DFT results

## SnGe (space group Pmma)
r2SCAN+SOC results
mean density of states in a window of roughly ±0.2 eV centred on EF: 0.059 states/eV per atom